Formula & Space group & Method & Calculated minimum direct energy gap [eV] & Calculated energy gap including spin-orbit interaction [eV] \\
\hline
trigonal Cs$_{2}$CmF$_{6}$ & P$\bar{3}$m1 & HSE06 hybrid DFT & 2.55 & 2.44 \\